## CuPd₃Er₄ (space group Pmm2, No. 25)
r²SCAN results
remark: 4f levels left out
computed energy gap: 0.00 eV

## AlLaCaO₄ (space group P2₁2₁2₁, No. 19)
DD-RSH-CAM with spin-orbit coupling results
computed energy gap: 6.88 eV

## Pb₃BaO₄ (space group P3̄m1, No. 164)
DD-r2SCANH with spin-orbit coupling results
computed energy gap: 3.09 eV

## HfNa₄Se₄ (space group P4₂/nmc, No. 137)
HSE results
computed energy gap: 3.22 eV